hydroxylated monoclinic HfO2(-111), with 2.3 terminal OH, 2.3 bridging OH and 2.3 H2O per nm², surface Hf atom (bonded to 6 O, and to O of the adsorbate; 2.0 Å below the adsorbate-free surface's top heavy atom) beside intact adsorbed H2O, coverage 0.76 per nm² / r2SCAN ΔSCF on r2SCAN+rVV10 geometries (remark: its lab check passed, but had no case like this; its calibration, in a metal, may not carry over; less sure for a transition metal in a compound) / BE(Hf 4f7/2) relative to E_vac of the surface prior to adsorption (single-line experimental calibration) 21.12 eV
hydroxylated w-ZnO(0001) with a bridging OH coverage of 5.6 nm⁻², Hf atom (bonded to 4 Cl, and to O of the surface) of intact adsorbed HfCl4, coverage = 0.92/nm2 / PBEsol ΔSCF on r2SCAN+rVV10 geometries (remark: its lab check passed, but had no case like this; the slab has an unscreened polarization field; the slab's own field lowers the top's lines by roughly 0.2 eV against the substrate's; its calibration, in a metal, may not carry over; a bond of the surface opens; less sure, as electrons probably drifted into a level that the hole pulls down; less sure for a transition metal in a compound) / BE(Hf 4f7/2) relative to E_vac of the surface prior to adsorption (single-line experimental calibration) 19.82 eV